| Crystal | Space group | Case | Functional | Result |
|---|---|---|---|---|
| PbSn3S4 | R-3m, #166 | P = 1.5 GPa | DFT-PBE | mean atomic volume 25 A^3/atom |
| SiNb2N3 | P-3m1, #164 | (0001) plane strained biaxially by -2.4% | LAK | density of electronic states g(E) within roughly 0.4 eV on either side of the Fermi level 0.286 states/eV per atom |